Calculated properties

compound & system & functional & N height above the topmost atoms of the clean surface [angstrom] & nearest-neighbor N–Mo distance [angstrom] & distance from N to its nearest N neighbor in the adlayer [angstrom] & q$_{Bader}$(N) [e] \\
\hline
the transition state for diffusion of N into the Mo(100) surface & the most weakly bound atom of an adsorbed layer of 10.1 N atoms/nm² (8 per cell), with the others left on the surface, between its most stable site up to 2.15 Å deep and that 2.15 to 4.3 Å deep & rev-vdW-DF2 & -2.66 & 1.95 & 3.52 & -1.34 \\